Relaxed structures from a DFT study of Re on W's site at the 1/2⟨111⟩ edge dislocation in W (Im-3m)

They can include metastable forms and reference structures, such as a clean host or a free molecule. Learned potentials proposed many of the starting structures, and made any amorphous part.

The defect in the dipole's cell (ReW608), relaxed in PBEsol with the first 427 atoms held:
609
Lattice="39.8148 0 0 0.4843 31.2347 -2.5757 0 0 7.7272" pbc="T T T"
W 0.711 15.689 -1.291
W 3.355 15.82 -1.294
W 16.659 15.759 -1.286
W 6.01 15.929 -1.294
W 14.012 15.882 -1.284
W 8.679 15.984 -1.291
W 11.351 15.967 -1.287
W 0.592 20.234 -1.29
W 3.272 20.339 -1.292
W 16.762 20.297 -1.286
W 5.967 20.417 -1.292
W 11.377 20.444 -1.288
W 14.076 20.389 -1.286
W 8.672 20.455 -1.29
W 0.388 24.712 -1.285
W 3.152 24.807 -1.289
W 16.925 24.777 -1.291
W 5.909 24.88 -1.291
W 8.663 24.918 -1.29
W 11.415 24.911 -1.289
W 14.168 24.861 -1.289
W 22.781 28.905 -1.29
W 19.92 29.047 -1.291
W 37.164 28.962 -1.287
W 40.011 29.091 -1.287
W 3.028 29.21 -1.289
W 17.08 29.177 -1.29
W 5.849 29.31 -1.29
W 14.257 29.289 -1.29
W 8.653 29.368 -1.291
W 11.45 29.361 -1.29
W 5.374 9.097 -0.057
W 7.901 9.272 -0.063
W 0.574 0.068 -0.001
W 17.627 0.074 -0.002
W 3.426 0.197 -0.001
W 14.772 0.211 -0.003
W 6.273 0.311 -0.003
W 11.928 0.324 0
W 9.102 0.365 -0.002
W 26.237 4.12 -0.001
W 29.012 4.095 0
W 31.789 4.123 0.001
W 23.455 4.192 0
W 34.573 4.195 0
W 20.657 4.295 0.002
W 37.372 4.295 -0.003
W 0.37 4.408 -0.006
W 17.84 4.415 0.005
W 3.21 4.536 -0.01
W 14.991 4.553 0.006
W 6.105 4.687 -0.01
W 12.079 4.715 -0.001
W 9.093 4.819 0
W 23.569 8.638 -0.002
W 26.292 8.576 -0.002
W 29.019 8.553 -0.001
W 31.748 8.574 0.001
W 34.474 8.634 0.002
W 20.855 8.729 0.001
W 37.193 8.722 -0.002
W 18.154 8.838 0.008
W 39.901 8.827 -0.008
W 2.76 8.949 -0.023
W 15.489 8.968 0.026
W 10.375 9.293 0.041
W 18.364 13.384 -0.001
W 39.701 13.363 0
W 2.523 13.502 -0.004
W 15.731 13.528 0.002
W 5.157 13.643 -0.005
W 7.801 13.742 -0.004
W 13.098 13.666 0.002
W 10.452 13.753 0
W 2.43 18.047 -0.005
W 5.097 18.148 -0.005
W 15.82 18.071 0.002
W 7.779 18.21 -0.003
W 10.468 18.217 0
W 13.151 18.166 0.002
W 2.308 22.552 -0.002
W 5.031 22.632 -0.004
W 15.933 22.578 -0.001
W 7.758 22.681 -0.003
W 10.486 22.687 -0.001
W 13.212 22.651 0
W 18.875 26.91 -0.005
W 39.164 26.873 0.003
W 2.158 26.983 0
W 16.072 27.02 -0.002
W 4.952 27.076 -0.002
W 7.733 27.134 -0.003
W 10.508 27.145 -0.002
W 13.285 27.104 -0.001
W 27.611 30.897 -0.001
W 30.434 30.887 0.001
W 24.773 30.992 0
W 33.269 30.965 0
W 21.919 31.124 0
W 36.119 31.087 -0.002
W 38.972 31.217 -0.001
W 12.895 9.13 0.063
W 7.845 6.914 1.249
W 25.276 1.925 1.288
W 28.078 1.872 1.288
W 30.875 1.887 1.288
W 22.458 2.027 1.288
W 33.685 1.962 1.288
W 36.509 2.071 1.286
W 19.623 2.152 1.289
W 39.346 2.193 1.285
W 2.385 2.325 1.284
W 16.77 2.29 1.288
W 13.895 2.44 1.286
W 5.261 2.468 1.286
W 8.141 2.579 1.282
W 11.014 2.568 1.288
W 28.098 6.325 1.287
W 30.85 6.332 1.288
W 22.591 6.436 1.289
W 25.346 6.362 1.287
W 33.605 6.383 1.288
W 19.829 6.534 1.292
W 36.365 6.465 1.286
W 17.058 6.646 1.3
W 39.13 6.564 1.281
W 2.091 6.674 1.271
W 4.908 6.789 1.259
W 14.248 6.765 1.31
W 11.331 6.902 1.325
W 36.219 10.936 1.29
W 20.054 11.022 1.287
W 38.894 11.047 1.287
W 17.401 11.149 1.293
W 1.731 11.175 1.279
W 4.355 11.326 1.27
W 14.775 11.3 1.302
W 6.958 11.479 1.267
W 9.565 11.543 1.288
W 12.173 11.461 1.306
W 1.592 15.734 1.284
W 17.539 15.714 1.289
W 14.896 15.844 1.292
W 4.239 15.86 1.281
W 12.24 15.945 1.29
W 6.899 15.955 1.283
W 9.57 15.986 1.287
W 1.483 20.271 1.284
W 17.653 20.261 1.288
W 4.169 20.369 1.283
W 6.868 20.435 1.285
W 12.278 20.431 1.289
W 14.973 20.361 1.29
W 9.574 20.457 1.287
W 1.309 24.746 1.289
W 17.845 24.745 1.283
W 4.072 24.835 1.286
W 15.086 24.836 1.286
W 6.828 24.898 1.285
W 9.58 24.921 1.286
W 12.332 24.899 1.287
W 35.253 28.87 1.289
W 20.871 29.001 1.285
W 38.115 29.006 1.289
W 1.141 29.131 1.288
W 18.025 29.135 1.285
W 3.97 29.246 1.286
W 6.786 29.336 1.285
W 12.383 29.343 1.285
W 15.196 29.255 1.286
W 9.586 29.374 1.285
W 3.644 8.994 2.544
W 6.228 9.16 2.504
W 8.746 9.3 2.54
W 18.579 0.028 2.575
W 1.525 0.112 2.575
W 4.377 0.238 2.574
W 15.724 0.166 2.573
W 7.218 0.338 2.571
W 12.874 0.291 2.574
W 10.042 0.362 2.574
W 27.163 4.106 2.575
W 29.937 4.099 2.576
W 32.716 4.143 2.576
W 24.384 4.164 2.575
W 35.505 4.226 2.575
W 21.591 4.258 2.577
W 38.308 4.331 2.572
W 1.313 4.449 2.568
W 18.781 4.373 2.579
W 15.946 4.505 2.583
W 4.167 4.583 2.566
W 7.089 4.737 2.574
W 13.058 4.661 2.581
W 10.076 4.81 2.566
W 24.476 8.614 2.573
W 27.2 8.563 2.574
W 29.928 8.555 2.576
W 32.656 8.59 2.577
W 21.758 8.696 2.575
W 35.381 8.661 2.577
W 19.052 8.8 2.581
W 38.098 8.755 2.572
W 0.982 8.865 2.564
W 16.375 8.921 2.593
W 13.754 9.07 2.625
W 11.222 9.255 2.642
W 19.244 13.339 2.574
W 37.936 13.276 2.577
W 0.766 13.408 2.574
W 16.608 13.479 2.577
W 3.401 13.55 2.571
W 13.976 13.623 2.578
W 6.037 13.683 2.571
W 11.336 13.732 2.577
W 8.685 13.758 2.573
W 0.66 17.966 2.572
W 16.705 18.033 2.577
W 3.317 18.084 2.57
W 14.043 18.138 2.578
W 5.99 18.174 2.571
W 8.675 18.219 2.573
W 11.364 18.205 2.576
W 0.498 22.487 2.577
W 16.838 22.548 2.574
W 3.215 22.581 2.572
W 14.12 22.63 2.576
W 5.939 22.653 2.572
W 8.667 22.688 2.573
W 11.395 22.68 2.575
W 19.814 26.871 2.57
W 40.102 26.911 2.577
W 3.09 27.016 2.574
W 17.005 26.986 2.572
W 5.88 27.1 2.573
W 8.658 27.144 2.573
W 11.433 27.137 2.574
W 14.212 27.08 2.574
W 28.553 30.881 2.576
W 31.377 30.904 2.578
W 25.72 30.953 2.575
W 34.218 31.004 2.575
W 22.871 31.078 2.576
W 37.07 31.13 2.574
W 20.015 31.216 2.575
W 3.022 6.712 3.841
W 5.87 6.835 3.829
W 5.223 11.382 3.842
W 7.826 11.514 3.846
W 26.212 1.9 3.864
W 29.01 1.869 3.864
W 31.81 1.906 3.864
W 23.399 1.989 3.863
W 34.625 1.996 3.863
W 20.57 2.109 3.864
W 37.454 2.111 3.861
W 0.48 2.236 3.86
W 17.724 2.243 3.864
W 3.342 2.372 3.86
W 14.856 2.39 3.862
W 6.223 2.512 3.862
W 11.973 2.532 3.86
W 9.099 2.584 3.859
W 26.263 6.345 3.862
W 29.015 6.322 3.863
W 31.768 6.345 3.864
W 23.51 6.408 3.863
W 34.524 6.407 3.863
W 20.75 6.499 3.866
W 37.286 6.497 3.86
W 0.238 6.599 3.854
W 17.984 6.607 3.872
W 15.193 6.724 3.884
W 8.96 6.919 3.85
W 12.319 6.864 3.899
W 20.943 10.983 3.861
W 37.113 10.971 3.865
W 18.283 11.105 3.866
W 39.78 11.088 3.86
W 2.609 11.222 3.852
W 15.648 11.246 3.874
W 13.041 11.413 3.883
W 10.437 11.53 3.874
W 39.646 15.643 3.862
W 18.419 15.668 3.863
W 2.473 15.778 3.858
W 15.778 15.802 3.867
W 5.124 15.897 3.857
W 13.127 15.916 3.867
W 7.788 15.974 3.86
W 10.46 15.981 3.864
W 2.377 20.306 3.859
W 15.868 20.331 3.865
W 5.068 20.395 3.859
W 7.77 20.447 3.861
W 13.178 20.412 3.865
W 10.476 20.453 3.863
W 18.767 24.71 3.857
W 39.28 24.678 3.868
W 2.231 24.778 3.863
W 16.005 24.808 3.861
W 4.99 24.859 3.861
W 7.746 24.911 3.861
W 10.498 24.919 3.862
W 13.25 24.882 3.862
W 36.209 28.917 3.865
W 21.824 28.954 3.861
W 39.063 29.049 3.864
W 18.971 29.092 3.86
W 2.086 29.171 3.863
W 16.137 29.217 3.861
W 4.91 29.28 3.861
W 13.319 29.319 3.861
W 7.72 29.356 3.861
W 10.518 29.371 3.861
W 16.676 0.12 5.149
W 5.325 0.277 5.149
W 13.822 0.253 5.149
W 8.161 0.356 5.148
W 36.438 4.259 5.149
W 39.246 4.369 5.146
W 2.259 4.491 5.142
W 5.133 4.634 5.141
W 11.078 4.768 5.137
W 25.384 8.593 5.149
W 39.001 8.79 5.146
W 1.873 8.905 5.135
W 4.513 9.043 5.108
W 7.064 9.223 5.073
W 20.125 13.295 5.148
W 1.645 13.455 5.149
W 4.278 13.598 5.146
W 6.918 13.717 5.147
W 1.544 18.008 5.147
W 4.206 18.118 5.146
W 6.884 18.195 5.147
W 17.742 22.515 5.148
W 4.122 22.608 5.147
W 6.848 22.669 5.148
W 17.939 26.949 5.147
W 6.806 27.119 5.148
W 9.583 27.148 5.149
W 15.141 27.052 5.149
W 39.438 0.025 5.15
W 2.475 0.155 5.151
W 10.984 0.347 5.151
W 25.311 4.14 5.151
W 28.088 4.098 5.151
W 30.863 4.108 5.152
W 22.524 4.224 5.152
W 33.644 4.167 5.151
W 19.72 4.334 5.154
W 16.896 4.459 5.158
W 14.028 4.606 5.156
W 8.095 4.783 5.159
W 28.11 8.556 5.15
W 30.838 8.562 5.152
W 33.565 8.611 5.153
W 22.663 8.666 5.15
W 36.287 8.69 5.151
W 19.952 8.763 5.154
W 17.263 8.878 5.163
W 14.616 9.017 5.187
W 12.057 9.2 5.225
W 9.556 9.3 5.156
W 38.819 13.319 5.152
W 17.486 13.431 5.151
W 14.854 13.577 5.154
W 12.218 13.703 5.154
W 9.568 13.762 5.15
W 17.589 17.992 5.153
W 14.932 18.106 5.154
W 9.572 18.221 5.15
W 12.259 18.189 5.153
W 1.403 22.52 5.151
W 15.027 22.606 5.151
W 9.577 22.69 5.15
W 12.304 22.668 5.151
W 38.225 26.834 5.155
W 1.223 26.947 5.152
W 4.022 27.047 5.15
W 12.358 27.123 5.15
W 26.667 30.92 5.15
W 29.493 30.878 5.151
W 32.322 30.931 5.152
W 23.822 31.034 5.152
W 35.168 31.045 5.15
W 20.968 31.17 5.151
W 38.021 31.173 5.15
W 27.145 1.883 6.44
W 29.943 1.875 6.44
W 32.746 1.932 6.439
W 24.338 1.955 6.439
W 35.567 2.032 6.438
W 21.515 2.067 6.44
W 18.675 2.197 6.44
W 38.399 2.151 6.436
W 1.431 2.28 6.436
W 15.814 2.339 6.439
W 4.301 2.42 6.437
W 12.933 2.49 6.436
W 7.182 2.55 6.436
W 10.057 2.582 6.439
W 27.181 6.332 6.438
W 29.933 6.325 6.439
W 24.428 6.383 6.439
W 32.686 6.362 6.44
W 35.444 6.435 6.438
W 21.671 6.467 6.441
W 38.208 6.53 6.435
W 1.163 6.636 6.426
W 18.907 6.569 6.446
W 3.961 6.749 6.413
W 6.849 6.882 6.393
W 21.835 10.947 6.436
W 38.005 11.008 6.439
W 0.849 11.131 6.433
W 19.167 11.063 6.44
W 16.523 11.196 6.447
W 3.483 11.273 6.424
W 6.089 11.435 6.417
W 8.694 11.537 6.429
W 16.128 6.685 6.456
W 13.293 6.811 6.466
W 10.273 6.922 6.451
W 13.906 11.357 6.457
W 11.304 11.501 6.455
W 19.299 15.622 -1.289
W 27.297 19.743 -1.318
W 29.902 19.706 -1.281
W 32.506 19.804 -1.264
W 24.694 19.889 -1.311
W 22.076 20.049 -1.299
W 35.115 19.968 -1.272
W 37.748 20.111 -1.283
W 19.431 20.182 -1.291
W 28.312 24.32 -1.303
W 25.302 24.432 -1.315
W 34.632 24.491 -1.264
W 22.468 24.559 -1.307
W 37.432 24.606 -1.277
W 19.689 24.674 -1.296
W 28.538 28.66 -1.289
W 31.411 28.69 -1.287
W 25.661 28.755 -1.287
W 34.292 28.82 -1.287
W 31.735 24.355 -1.245
W 26.547 22.043 -0.078
W 29.024 13.022 -0.001
W 31.711 13.049 0.002
W 23.665 13.139 -0.004
W 26.338 13.057 -0.004
W 34.389 13.125 0.003
W 37.052 13.234 0.002
W 21.008 13.253 -0.004
W 26.382 17.544 -0.006
W 29.029 17.485 -0.001
W 31.677 17.527 0.005
W 34.318 17.643 0.005
W 23.745 17.669 -0.007
W 21.112 17.814 -0.002
W 36.952 17.786 0.002
W 18.473 17.949 0.001
W 39.592 17.922 -0.002
W 29.048 21.938 -0.01
W 23.985 22.228 -0.039
W 34.085 22.197 0.045
W 36.724 22.336 0.016
W 21.336 22.366 -0.015
W 18.645 22.481 -0.005
W 39.41 22.451 0.004
W 27.513 26.478 0.011
W 30.494 26.456 -0.009
W 24.567 26.638 -0.006
W 33.458 26.604 0.008
W 21.7 26.785 -0.008
W 36.335 26.75 0.008
W 31.537 22.012 0.079
W 25.418 10.832 1.284
W 28.12 10.791 1.286
W 30.826 10.796 1.288
W 33.527 10.848 1.29
W 22.728 10.914 1.284
W 25.471 15.331 1.283
W 28.137 15.265 1.286
W 30.809 15.268 1.288
W 33.472 15.345 1.293
W 22.819 15.444 1.282
W 36.123 15.464 1.291
W 20.178 15.577 1.285
W 38.766 15.598 1.288
W 28.166 19.716 1.276
W 30.771 19.726 1.314
W 25.562 19.832 1.263
W 33.376 19.857 1.312
W 22.951 19.999 1.273
W 35.989 20.019 1.3
W 20.315 20.139 1.283
W 38.631 20.153 1.29
W 29.591 24.325 1.298
W 26.279 24.38 1.252
W 32.72 24.403 1.321
W 23.404 24.519 1.266
W 35.571 24.53 1.308
W 20.613 24.637 1.277
W 38.357 24.643 1.296
W 26.621 28.713 1.289
W 29.495 28.658 1.29
W 32.37 28.728 1.287
W 23.739 28.854 1.287
W 27.381 21.986 2.506
W 24.849 22.175 2.524
W 27.232 13.039 2.573
W 29.92 13.025 2.576
W 24.554 13.107 2.571
W 32.606 13.068 2.578
W 21.891 13.212 2.572
W 35.279 13.158 2.579
W 27.265 17.517 2.574
W 29.911 17.487 2.578
W 24.623 17.624 2.571
W 32.559 17.559 2.582
W 35.196 17.69 2.58
W 21.99 17.766 2.572
W 37.831 17.833 2.576
W 19.354 17.905 2.576
W 29.86 21.934 2.609
W 34.955 22.247 2.608
W 22.224 22.323 2.556
W 19.546 22.444 2.569
W 37.615 22.377 2.587
W 28.514 26.436 2.585
W 31.5 26.5 2.574
W 25.537 26.583 2.569
W 22.65 26.739 2.567
W 34.425 26.657 2.583
W 37.281 26.793 2.582
W 32.374 22.076 2.65
W 26.432 19.784 3.839
W 23.824 19.947 3.845
W 27.264 24.337 3.828
W 24.348 24.479 3.839
W 21.539 24.598 3.849
W 26.318 10.813 3.86
W 29.022 10.787 3.863
W 31.727 10.809 3.865
W 23.623 10.883 3.86
W 34.426 10.873 3.866
W 26.358 15.302 3.859
W 29.026 15.26 3.862
W 31.696 15.29 3.866
W 23.701 15.402 3.857
W 34.357 15.382 3.868
W 21.058 15.531 3.86
W 37.004 15.508 3.866
Re 29.034 19.694 3.86
W 31.636 19.761 3.887
W 34.244 19.914 3.883
W 21.198 20.095 3.856
W 36.866 20.066 3.872
W 18.543 20.222 3.863
W 39.518 20.194 3.863
W 30.737 24.321 3.892
W 33.683 24.45 3.891
W 36.504 24.568 3.879
W 27.58 28.677 3.863
W 30.453 28.663 3.868
W 24.699 28.804 3.863
W 33.332 28.772 3.864
W 28.127 13.028 5.149
W 25.445 13.079 5.147
W 22.777 13.174 5.147
W 28.145 17.494 5.147
W 25.501 17.581 5.144
W 22.867 17.718 5.146
W 28.225 21.944 5.103
W 25.707 22.115 5.084
W 23.11 22.277 5.123
W 20.443 22.406 5.141
W 23.604 26.691 5.143
W 20.755 26.829 5.144
W 30.816 13.034 5.153
W 33.498 13.095 5.154
W 36.166 13.195 5.154
W 30.793 17.504 5.152
W 33.438 17.6 5.155
W 36.074 17.738 5.155
W 20.233 17.86 5.15
W 38.71 17.878 5.151
W 30.699 21.962 5.212
W 33.223 22.142 5.211
W 35.837 22.293 5.174
W 38.51 22.415 5.159
W 29.499 26.422 5.15
W 26.514 26.529 5.151
W 32.484 26.551 5.159
W 35.382 26.705 5.16
W 27.218 10.799 6.437
W 29.924 10.79 6.439
W 32.628 10.826 6.441
W 24.52 10.856 6.435
W 35.323 10.904 6.442
W 27.245 15.276 6.437
W 29.915 15.261 6.439
W 32.584 15.316 6.442
W 24.585 15.364 6.433
W 35.24 15.422 6.444
W 21.938 15.486 6.434
W 37.885 15.553 6.441
